{"compound": "ordered Mg0.5Cd0.5Te0.25Se0.75", "space_group": "C2", "method": "r²SCAN+rVV10", "remark": "the crystal is unstable", "reaction energy for release of solid selenium [eV per Se atom]": 1.08}
{"compound": "Mg2RuO4", "space_group": "P4122", "method": "r²SCAN+DMFT at 600 K", "share of the density of states projected onto magnetic ions at the poorer gap edge in dynamical mean-field theory (0 if there is no gap or a wide band sets it) [%]": 0.00}
{"compound": "Cd2ZnS3", "space_group": "Imm2", "method": "the RPA on formation and cohesion (on r²SCAN's orbitals)", "RPA formation energy [eV/atom]": -0.86, "atomisation energy per atom within the random phase approximation (RPA) [eV/atom]": 2.75}
{"compound": "BaO3", "space_group": "Aea2", "method": "HSE06", "theoretical energy gap [eV]": 4.49}